Cd3MnS3Se (Amm2) (-1% biaxial strain in the (001) plane) was studied in MS1, where its largest spin moment on one atom equals 4.414 μB.

Within LDA+SOC, La2CrCo3P4 (P-4m2) is found to have a largest spin moment on one atom of 2.144 μB and a largest orbital moment on one atom, in size of 0.025 μB.

Within HSE06+D3(BJ), triclinic C₃₀H₁₆N₉ (P1̄) is found to have a largest spin moment on one atom of 0.087 μB.

orthorhombic CrTiBr₅ (chromium titanium bromide) (Immm) was studied in r2SCAN meta-GGA (remark: doubtful), where its largest spin moment on one atom equals 3.882 μB.

MgCdCoAs2O8 (P1) (+1.6% biaxial strain in the (001) plane) was studied in r2SCAN meta-GGA, where its largest spin moment on one atom equals 2.696 μB.

trigonal Cr₄Zn₂CP (P3̄m1) was studied in DFT (PBEsol) (remark: doubtful), where its largest spin moment on one atom equals 0.118 μB.

cubic Sr₂UNiO₆ (strontium uranium nickel oxide) (Fm3̄m) was studied in r²SCAN+SOC, where its largest spin moment on one atom equals 1.577 μB and its largest orbital moment on one atom, in size equals 0.108 μB.

monoclinic V₂OH₂F₂ (C2/c) was studied in r2SCAN meta-GGA, where its largest spin moment on one atom equals 1.562 μB.